Simulation summary

Calculations on Bi2MgTe4 (space group R-3m) with HSE06 yield a calculated bandgap energy of 1.2 eV.
Calculations on ScRhTe (space group #62) with PBE yield a ΔEf of -0.8 eV atom⁻¹.
Calculations on CsBiSe2 (space group #166) with r²SCAN+rVV10 yield a ΔEf of -0.9 eV atom⁻¹.
With r²SCAN+U, we obtain for NaUOsO6 (space group #7) a largest site-resolved magnetic moment of 1.17 μ_B, a magnetization of 0.00 T and an energy of the lowest non-ferromagnetic order relative to the ferromagnetic state of -100 meV per magnetic atom.
With r²SCAN+rVV10, we obtain for Hg2GeF6 (space group P-1) a density of 7.18 g cm⁻³ and a cohesive energy (E_coh) of 3.34 eV atom⁻¹.
Calculations on Lu3NS3 (space group P63/m) with r²SCAN yield a magnetic moment of 0.0 μB/atom.
With DD-r²SCANH with spin-orbit coupling, we obtain for Rb3P7 (space group #76) a bandgap difference (lowest direct − fundamental, DD-r2SCANH) of 0.06 eV.
Calculations on Mn2ScWO6 (space group #1) with r²SCAN+U yield a calculated bandgap energy of 1.8 eV.
With PBE, we obtain for monoclinic RbTaO3 a magnetic moment of 0.0 μB/atom.
Calculations on LiMo2S4F (space group #160) with r²SCAN+rVV10 yield a bulk modulus B0 of 55 GPa.
Calculations on Tl3InAs2 (space group #2) (no spin) with r²SCAN+rVV10 yield a bulk modulus B0 of 33 GPa.
Calculations on CsIO3 (space group R3m) with r²SCAN yield a density of 4.96 g cm⁻³, an energy relative to competing phases of -84 meV/atom and a cohesive energy (E_coh) of 3.11 eV atom⁻¹. Experiment gives CsIO3 (cubic, Pm-3m) a density of 4.85 g/cm³.
With r²SCAN+rVV10, we obtain for Tl2Cd3Se4 (space group #132) a mean atomic volume of 28 Å³/atom.
Calculations on LaPd2Be (space group #63) with r²SCAN yield a magnetic moment of 0.0 μB/atom.
With TASK, we obtain for K2NaYF6 (space group #14) a calculated Eg^dir − Eg (TASK) of 0.02 eV.
With r²SCAN+D4, we obtain for LuOCl (space group #129) a density of 7.86 g cm⁻³.
Calculations on NiFe3O6 (space group #1) with r²SCAN+U yield a calculated bandgap energy of 0.5 eV.
Calculations on LiBiW2O8 (space group #13) with r²SCANh yield a mean atomic volume of 13 Å³/atom.
With r²SCAN+rVV10, we obtain for Ti5Sn2S12 (space group #10) (no spin) a ΔEf of -1.3 eV atom⁻¹.
With r²SCAN, we obtain for YIn2 (space group #194) a density of 6.99 g cm⁻³, an energy relative to competing phases of 49 meV/atom, a cohesive energy (E_coh) of 3.51 eV atom⁻¹ and an electronic density of states at the Fermi level N(EF) of 0.50 per eV per atom.
With r²SCAN, we obtain for SrFe2N3 (space group P21/c) a largest site-resolved magnetic moment of 2.19 μ_B, a magnetization of 0.00 T and an energy of the lowest non-ferromagnetic order relative to the ferromagnetic state of -128 meV per magnetic atom.
With r²SCAN, we obtain for Ca3SiO5 (space group #148) a density of 2.52 g cm⁻³, an energy relative to competing phases of 224 meV/atom and a cohesive energy (E_coh) of 5.87 eV atom⁻¹. Experimentally, Ca3SiO5 (hexagonal, R3m) has a density of 3.224 g/cm³.
With r²SCAN+rVV10, we obtain for Tl2Cu2O3 (space group #12) a mean atomic volume of 16 Å³/atom.
Calculations on Cs2AgCrCl6 (space group #166) with r²SCAN yield a mean atomic volume of 28 Å³/atom.
With r²SCAN, we obtain for Rb2NaRhF6 (space group #225) a bulk modulus B0 of 49 GPa.
With HSE06, we obtain for tetragonal PbSnF4 a mean atomic volume of 17 Å³/atom.
Calculations on LiYTe2 (space group #156) with r²SCAN yield a ΔEf of -1.5 eV atom⁻¹.
With r²SCAN+rVV10, we obtain for K2LuTe2Cl (space group P63/mmc) a magnetic moment of 0.0 μB/atom.
With PBEsol, we obtain for BaWO4 (space group #125) a ΔEf of -2.7 eV atom⁻¹. Experimentally, BaWO4 (I41/a) has a formation enthalpy of -402 kcal/mol (298 K).
With rev-vdW-DF2, we obtain for Sn2SF2 (space group #44) a ΔEf of -1.5 eV atom⁻¹.
Calculations on PdSeS (space group #156) with r²SCAN+rVV10 yield a magnetic moment of 0.0 μB/atom.
With r²SCAN+rVV10, we obtain for MnBe2P2 (space group P-3m1) a largest site-resolved magnetic moment of 4.24 μ_B, a magnetization of 0.00 T, an absolute DOS spin polarization at EF of 0.0 % and an energy of the lowest non-ferromagnetic order relative to the ferromagnetic state of -58 meV per magnetic atom.